Calculated properties

When Cl_F in triclinic C32H28F6N8O4Zn in P-1, triclinic (2i site at (0.5, 1.0, 0.66)) is calculated with r2SCAN+rVV10 with HSE06 band edges, the unpaired-spin count for q = 0 is 0.00, the unpaired-spin count for q = -1 is 1 and the unpaired-spin count for q = -2 is 0.00.

When Mg_Li in tetragonal lithium scandium oxide (LiScO2) in I4_1/amd, tetragonal is calculated with r2SCAN with HSE06 band edges (remark: further charges may be stable), the unpaired-spin count for q = +1 is 0.00 and the unpaired-spin count for q = 0 is 1.

We ran r2SCAN with HSE06 band edges on H_i in cubic O8Ti3Zn2 (remark: further charges may be stable) and found that its unpaired-spin count for q = +1 is 0.00 and its unpaired-spin count for q = 0 is 1.

When Y on Ba's site in BaMo4O8(PO4)2 in I-42m is calculated with r2SCAN with HSE06 band edges (remark: further charges may be stable), the unpaired-spin count for q = +1 is 0.00 and the unpaired-spin count for q = 0 is 1.

When Bi_i in cubic intermetallic La3Au3Bi4 in I-43d, cubic is calculated with r2SCAN+rVV10 with HSE06 band edges, the unpaired-spin count for q = +3 is 0.00, the unpaired-spin count for q = +2 is 1, the unpaired-spin count for q = +1 is 0.00 and the unpaired-spin count for q = 0 is 1.

When V_O in perovskite LaO3Tm (4c site (0.45, 0.25, 0.62)) is calculated with r2SCAN with HSE06 band edges (remark: further charges may be stable), the unpaired-spin count for q = +2 is 0.00, the unpaired-spin count for q = +1 is 1, the unpaired-spin count for q = 0 is 0.00, the unpaired-spin count for q = -1 is 1 and the unpaired-spin count for q = -2 is 2.

We ran r2SCAN+rVV10 with HSE06 band edges on Cu_Li in tetragonal sodium lithium copper bromide (NaLi2CuBr4) in I-42m, tetragonal and found that its unpaired-spin count for q = +1 is 1 and its unpaired-spin count for q = 0 is 0.00.

When Ni_Sc in cubic nickel scandium oxide (Ni2Sc2O7) in Fd-3m, cubic is calculated with r2SCAN with HSE06 band edges, the unpaired-spin count for q = +1 is 2, the unpaired-spin count for q = 0 is 3 and the unpaired-spin count for q = -1 is 2.

When V_Rb in orthorhombic rubidium copper tantalum selenide (Rb2CuTaSe4) in Fddd, orthorhombic is calculated with r2SCAN+rVV10 with HSE06 band edges (remark: further charges may be stable), the unpaired-spin count for q = 0 is 1 and the unpaired-spin count for q = -1 is 0.00.

When Ni on Hg's site in HgBeS2 in I-42d is calculated with r2SCAN with HSE06 band edges (remark: further charges may be stable), the unpaired-spin count for q = +1 is 3, the unpaired-spin count for q = 0 is 2 and the unpaired-spin count for q = -1 is 1.

When Ni_Cu in stannite CdCu2SiTe4 in I-42m, tetragonal is calculated with r2SCAN+rVV10 with HSE06 band edges, the unpaired-spin count for q = +1 is 2, the unpaired-spin count for q = 0 is 1 and the unpaired-spin count for q = -1 is 0.00.

We ran r2SCAN with HSE06 band edges on Li_Sr in cubic Br3CLiN2Sr2 in Fd-3m, cubic (remark: further charges may be stable) and found that its unpaired-spin count for q = 0 is 1 and its unpaired-spin count for q = -1 is 0.00.